Within r2SCAN with independent particles and G0W0's gap, at 157 nm, SrCaSi2F12 (space group R-3m) (gap: G0W0, wavelength: 157, thickness: 500) is found to have a refractive index n at 157 nm (below the direct band gap) of 1.45 and a birefringence at 157 nm (if below the direct band gap) of 0.021.